Calculated properties

compound  space group  case  functional  remark  result
one additional Cl atom incorporated in an amorphous Ti37Al27C36 matrix  -  in one cell, at the highest saddle of the easiest endless path, with nearby atoms Al 2.22, Al 2.26, Ti 2.35, Al 2.54 Å away, without zero-point energy  RPBE on rescaled r2SCAN geometries  not checked against measurements; for H in metallic glasses such barriers are mostly above the measured ones; a learned potential made the glass  activation energy of permeability (per atom, from Cl2 gas) 2.24 eV
IGZO  P2/m, monoclinic  Hf_Ga, cation-ordered structure, lowest-energy configuration for each charge state  DFT-HSE06  not checked against measurements  lowest principal elastic dipole moment at charge +1 and EF = Ev (positive sign: defect expands the lattice) 8.0 eV; second-largest principal value of the elastic dipole tensor Pij at q = +1 with the Fermi level at the valence band edge (positive sign for expansion) 8.1 eV; largest principal value of the elastic dipole tensor in charge state +1 with the Fermi level at the VBM (positive for lattice expansion) 15.9 eV
amorphous In-Zn mixed oxide with a molar In-to-Zn ratio of 1:5  -  O atom (bonded to 2 In and 2 Zn; 3.95 Å from the defect) at interstitial H (charge -1; as a hydroxyl; nearest metals In at 2.3 Å, Zn at 2.4 Å, Zn at 2.5 Å, Zn at 2.5 Å and Zn at 2.6 Å)  HSE06 on r2SCAN geometries  such values missed their lab check; a learned potential made the glass; metals trap two of the electrons, and in HSE06 such forms are almost never as stable as charge +1  ¹⁷O quadrupole coupling constant (C_Q) -2.50 MHz
HZO  Pc, monoclinic  Ti_Hf, polar orthorhombic phase, Hf and Zr in alternate (001) planes, charge -2, spin 1, about C1 symmetry, nucleus: O with 1 Zr at 2.03 Å, 1 Hf at 2.06 Å and 1 Ti at 2.15 Å, 2.15 Å from the atom with the most spin  PBEsol on HSE06 geometries  -  Fermi contact hyperfine coupling a_iso of ¹⁷O 3.67 MHz; ¹⁷O anisotropic hfi parameter (A∥ − a)/2 0.36 MHz; ¹⁷O CQ 1.15 MHz; spin density integrated over the atom's Voronoi cell 0.028 electrons
the aqueous oxidation of the Si-C bond of Si(OH)3-CH2SiH3 (a cluster model of SiC or SiCO) by H2O2 with F⁻  -  3 further explicit waters, etchant at 1 mol/L, its parts already together, multistep oxidation  ωB97M-V/C-PCM//B3LYP-D4  this method missed its lab check  Gibbs free energy barrier at 25 °C (largest rise from the reactants or any preceding minimum) 155.4 kJ mol⁻¹; log10 of the per-bond transition state theory rate in s⁻¹ at 25 °C with 1 M preformed etchant complex -14.4
amorphous Ta2O5 surface bearing 4.7 OH groups per nm²  -  tetrakis(dimethylamido)hafnium adsorbed on a full inhibitor layer of butylphosphonic acid (bound by BuPO3H2 + OH* → PC4H10O3* + H2O; 4.7 per nm²), less one molecule per cell,, 1.27 nm² supercell  r2SCAN+rVV10  one patch of a glass that a learned potential made; the reference layer relaxed to a lower form; the slab has a lower form  d(N_mol···H_inh), shortest 1.65 Å; elevation of the precursor's Hf above the highest non-hydrogen atom of the undisturbed layer 0.1 Å; Bader net charge of the adsorbate 0.11 e
molybdenum mononitride  Pnma, orthorhombic  H_i, P_H2 = 1 bar, solid solution only, compounds not considered  PBEsol on rescaled r2SCAN geometries  not checked against measurements; the defect's cell may have distorted, which slightly raises its energy  log10 of the hydrogen solubility (atoms per host atom) at 100 °C -30.1; log10 of the hydrogen solubility (atoms per host atom) at 400 °C -18.3; log10 of the hydrogen solubility (atoms per host atom) at 800 °C -12.9
hexagonal Laves phase Ru2Sc  -  r2SCAN lattice parameters and atomic positions  LAK + Boltzmann transport with a constant relaxation time  the same calculation in r2SCAN missed its lab check on Hall coefficients for a constant mean free path; a component's sign depends on the scattering that is assumed; so anisotropic that a polycrystal's value can lie far from the mean  ordinary low-field Hall coefficient RH for B ∥ a at 295 K (negative for electrons) 2.66 ×10⁻¹⁰ m³/C; normal Hall coefficient at 295 K in a weak magnetic field parallel to c (negative for n-type conduction) 2.75 ×10⁻¹⁰ m³/C; direction-averaged ordinary low-field Hall coefficient RH at 295 K (negative for electrons) 2.69 ×10⁻¹⁰ m³/C
Br–Os pair (neutral atoms, isolated)  -  lowest state found, referenced to the free atoms  scalar-relativistic ωB97M-V  not checked against measurements; lacks spin-orbit coupling, which matters here  E_int at R = 1.1 Å 134.5 eV; E_int at R = 1.2 Å 84.37 eV; E_int at R = 1.3 Å 52.87 eV; E_int at R = 1.4 Å 32.80 eV; E_int at R = 1.5 Å 19.91 eV; E_int at R = 1.6 Å 11.27 eV
reaction Ru(tmm)(CO)3* → Ru(CO)3* + tmm* on Ru(0001) precovered with 3.8 NH per nm²  -  1.59 nm² cell, tmm: trimethylenemethane  rev-vdW-DF2  this method missed its lab check on clean surfaces' barriers; an adsorbed state may be short-lived; the barrier may be too high, as the path starts above the reactants' lowest state; DFT didn't follow the whole path  intrinsic activation energy of the surface step, from the adsorbed reactant 0.86 eV
free-standing (001) slab of polar orthorhombic (Pca21) HfO2 with 6 cation layers  -  polar axis c, 1×2 cell, with 2 × (OH⁻ added on the positive face and H⁺ added on the negative face), doped with 1 Al for Hf and 1 F for O per 52 Å² cell, dopants in the middle layers  r2SCAN on r2SCAN+rVV10 geometries  not checked against measurements; sensitive to the arrangement of H; its sign can depend on which middle layer the dopants took  dopant-induced shift in the vacuum-level step ΔE_vac (P+ surface minus P− surface) 0.03 eV
gaseous TaHF3  -  name: trifluorohydridotantalum  ωB97M-V//ωB97X-D3(BJ)  -  Ta 5d AO contribution to the ionized MO (vertical ionization) 74 %; F 2p AO contribution to the ionized MO (vertical ionization) 10 %; Ta 6s AO contribution to the ionized MO (vertical ionization) 10 %; vacated-MO fraction outside the free atoms' occupied AO shells (vertical ionization) 5 %; root-mean-square radius of the orbital emptied on vertical ionisation 1.4 Å
(100) silicon with a 2×1 dimer reconstruction and every dimer atom singly H-terminated  -  etch step (*Si)2(*SiH)SnH + F2(g) → (*Si)(*SiH)SnHF + *SiF (F2 breaking the Sn-Si back bond; Sn in place of the reacting Si atom), 1.18 nm² surface cell  rev-vdW-DF2//r2SCAN+rVV10  not checked against measurements  E(product) − E(separated reactants) -5.97 eV
C54 TiSi2(001)/N/C54 TiSi2(001) stack with an interfacial N coverage of 6.8 atoms/nm²  -  bottom → top, 0° between close-packed rows, axes a < b < c  DFT-r2SCAN  an idealized interface  mean Bader charge of the interlayer's N atoms -2.19 e; nearest-neighbour N–Si spacing (minimum) 1.75 Å; nearest-neighbour N–Ti spacing (minimum) 2.01 Å
amorphous indium gallium zinc oxide with an atomic ratio of In:Ga:Zn = 1:3:6  -  Ga atom (bonded to 4 O; 2.49 Å from the defect) at an O vacancy (charge +2; the missing O was bonded to 1 Ga and 3 Zn; nearest metals Zn at 2.1 Å, Zn at 2.4 Å, Ga at 2.5 Å, Ga at 2.9 Å and Zn at 3.2 Å)  DFT-r2SCAN  not checked against measurements; a learned potential made the glass; the structure isn't a minimum in HSE06; includes a lasting rearrangement of the glass; without the cell's charged background, about 0.2 eV higher per unit of positive charge; with the core hole its sign may differ  initial-state Ga 1s core-level binding energy shift relative to the Ga average in the defect-free film -0.15 eV; ΔEB(Ga 1s, initial state) with respect to the same site in the defect-free cell -0.10 eV
free-standing (001) slab of polar orthorhombic (Pca21) ZrO2 with 6 cation layers  -  polar axis c, with 2 × (OH⁻ added on the positive face and H⁺ added on the negative face) per 27 Å² cell, faces named by its polarization as cut  HSE06 on r2SCAN+rVV10 geometries  not checked against measurements; the film left that phase as it relaxed, and what it became depends on the search; sensitive to the arrangement of H; the k-mesh can miss a band edge  surface ionization energy at the positive end of the polarization 7.91 eV; IE of the P⁻ face 7.91 eV; χ (P⁺ surface) 2.55 eV; EA of the negatively polarized surface 2.55 eV; calculated electronic band gap (counting any surface states) 5.4 eV
S–K pair (neutral atoms, isolated)  -  putative electronic ground state  scalar-relativistic r2SCAN  -  E(HOMO) at a distance of 1.6 Å -2.83 eV; E(HOMO) at a distance of 1.8 Å -3.91 eV; E(HOMO) at a distance of 2 Å -4.79 eV; E(HOMO) at a distance of 2.2 Å -4.49 eV
an O vacancy with added N near the interface of amorphous Al2O3 on amorphous InGaZn4O7  -  0.2 Å into the amorphous Al2O3 from interface 1  TASK  one site in one model; one charge is only metastable; the glass itself may hold the carrier; includes a wider rearrangement of the stack; the same calculation in HSE06 missed its lab check  ε(+3/+2) − E_VBM, a-InGaZn4O7 -0.13 eV
AsIn4P3  P-43m, cubic  B_i, ordered alloy  G₀W₀@r2SCAN + r2SCAN+rVV10 relaxation energies  a lower state may be missing; not converged with the cell's size; not checked against measurements  (+/0) level relative to the valence band maximum 1.27 eV
gas-phase dissociation SiF4(NMe3)⁻ (in loosely held pieces) → SiF3(NMe3) + F⁻  -  -  ωB97M-V//ωB97X-D3(BJ)  not checked against measurements; the ion is at best metastable; a dipole-bound anion wouldn't show in this basis  dissociation energy at 0 K 2.67 eV
monoclinic hafnium oxide  P21/c, monoclinic  N_i-F_O associate, charge 0, on the O site with 3 Hf at 2.04 to 2.14 Å, atom: F with 3 Hf at 2.18 to 2.24 Å and 6 O at 2.28 to 2.65 Å, part of the defect  PBEsol ΔSCF on r2SCAN geometries  such values missed their lab check, which had only other elements  F 1s core-level shift with respect to F_O in the +1 charge state -0.72 eV
amorphous indium gallium zinc oxide with an atomic ratio of In:Ga:Zn = 10:1:1  -  Ga atom (bonded to 5 O; 3.99 Å from the defect) at an O vacancy holding one H (charge -1; as H on metal; the missing O was bonded to 3 In and 1 Zn; nearest metals In at 1.7 Å, In at 2.0 Å, In at 2.3 Å, In at 3.5 Å and In at 3.9 Å)  DFT-r2SCAN  such values missed their lab check; a learned potential made the glass; it may ionize in a larger cell; metals trap two of the electrons, and in HSE06 such forms are almost never as stable as charge +1  gallium-71 quadrupolar coupling C_Q 16.4 MHz; quadrupolar asymmetry parameter ηQ 0.13
the reaction CH3N(CH3)CH2CHN(CH3)CH3* → CH3N(CH3)CH2CH* + N(CH3)2* on Si-terminated CoSi2(111)  -  -  rev-vdW-DF2  not checked against measurements  ΔrE for separately adsorbed species -0.97 eV
wurtzite GaN doped with 8.33% In on the cation sites  -  (0001) film, +1% biaxial strain, one Ga44In4N48 SQS  DFT-PBEsol  not checked against measurements  ε11^S (static, ⊥ c) 10.78; static k value along c at fixed strain 11.73